| formula | symmetry | system | functional | remark | result |
|---|---|---|---|---|---|
| SiOCH, modeled as methylated amorphous SiO2 with 2.8 Si-CH3 and 1.4 OH per nm² | - | reaction Ru(tmm)(CO)3 → Ru(tmm)(CO)2* + CO (Ru(tmm)(CO)3 = tricarbonyl(trimethylenemethane)ruthenium) at a full inhibitor layer of butyltrihydroxysilane (bound by Si(nBu)(OH)3 → SiC4H11O3* + H*; 2.8 per nm²), less one molecule per cell,, supercell area 1.45 nm², p_gas = 10 Pa | transition-state theory on r2SCAN+rVV10 | not checked against measurements; from a constrained structure, not a true saddle; one patch of a glass that a learned potential made; the slab may have a lower form; with estimated vibrations | log10 of the net rate per site in s⁻¹, ignoring competing reactions (150 °C) -16.9; log10 of the net rate per site in s⁻¹, ignoring competing reactions (250 °C) -13.8; log10 of the net rate per site in s⁻¹, ignoring competing reactions (350 °C) -11.6 |
| Si(100)-(2×1), with one OH and one H on each dimer, and every OH on the same side of the row | - | reaction O-H* + SiCl4 → O-SiCl3* + HCl (first ligand exchange), 1.18 nm² cell | transition-state theory on RPBE//r2SCAN+rVV10 | r2SCAN+rVV10 missed its lab check on barriers | log10 of the rate of crossing the barrier in s⁻¹ (from the gas at 1 Torr, per free site, 100 °C) -17.9; log10 of the rate of crossing the barrier in s⁻¹ (from the gas at 1 Torr, per free site, 200 °C) -14.0; log10 of the rate of crossing the barrier in s⁻¹ (from the gas at 1 Torr, per free site, 300 °C) -11.5; log10 of the rate of crossing the barrier in s⁻¹ (from the gas at 1 Torr, per free site, 400 °C) -9.6 |
| clean Ru(0001) | - | C atom (in C6H14N; bonded to 3 H and C; one of 4 alike) of the adsorbed product of the step SiH3(NiPr2) → SiH3* + NiPr2*, surface concentration Γ = 0.99 nm⁻² | r2SCAN on r2SCAN+rVV10 geometries | the product may have lower forms; a charge-transfer final state, so the main line may lie higher | Bader charge of C (with the core hole, counting its charge) -1.09 e; adsorbate's gain of Bader electrons with the core hole (which overstates the charge transfer) 0.61 |
| low-density non-crystalline InGaZnO4 (mass density 5.53 g/cm³) | - | Ga atom (bonded to 5 O; 3.25 Å from the defect) at interstitial H (charge -1; as H on metal; nearest metals Zn at 1.6 Å, Zn at 2.0 Å, Zn at 2.6 Å, Ga at 3.1 Å and Ga at 3.2 Å) | HSE06 on r2SCAN geometries | such values missed their lab check; a learned potential made the glass; usually not the lowest form at this charge | quadrupole coupling C_Q of ⁷¹Ga -15.0 MHz |
| a free-standing (111) film of 5 cation layers cut from polar orthorhombic (Pca21) HfO2 | - | polar axis c, 1×2 cell, with 1 × (F⁻ added on the positive face and O replaced by F on the negative face) per 90 Å² cell | r2SCAN+rVV10 | not checked against measurements | mean bond length of O bound to 4 cations (at the polarization's positive face) 2.17 Å; mean Bader charge of O bound to 4 cations (at the polarization's positive face) -1.35 e |
| interstitial O2 molecule in amorphous In-Ga-Zn oxide (In:Ga:Zn = 10:1:1) | - | - | DD-PBE0 | a learned potential made the glass; not checked against measurements, and a related check on crystals missed | standard deviation over sites beside voids of the effective correlation energy U 0.43 eV |
| LaF3(0001) slab | - | ligand transfer F* + AlCl(CH3)2 → CH3* + AlFCl(CH3), which hands CH3 to a top La atom (originally bonded to 9 F), surface area of 1.33 nm² per cell | transition-state theory on RPBE//r2SCAN+rVV10 | r2SCAN+rVV10 missed its lab check on barriers; a higher saddle may lie on the way; a lower path may exist; the products lie above the transition state | log10 of the rate of crossing the barrier in s⁻¹ (from the gas at 1 Torr, per free site, 350 °C) -14.6; log10 of the rate constant of crossing the barrier in s⁻¹ (from the adsorbed state, 150 °C) -14.9; log10 of the rate constant of crossing the barrier in s⁻¹ (from the adsorbed state, 250 °C) -9.7; log10 of the rate constant of crossing the barrier in s⁻¹ (from the adsorbed state, 350 °C) -6.3 |
| alpha-Al2O3 | R-3c | C on Al's site next to Zn on Al's site, charge 0, C1 symmetry, local vibrational mode: the 3rd highest of 3, mostly of atoms other than the defect's C | DFT (r2SCAN) | - | share of the mode's kinetic energy (on an O 1.32 Å from the defect's C) 0.35; share of the mode's kinetic energy (on an O 1.30 Å from the defect's C) 0.32; share of the mode's kinetic energy (on an O 1.27 Å from the defect's C) 0.30 |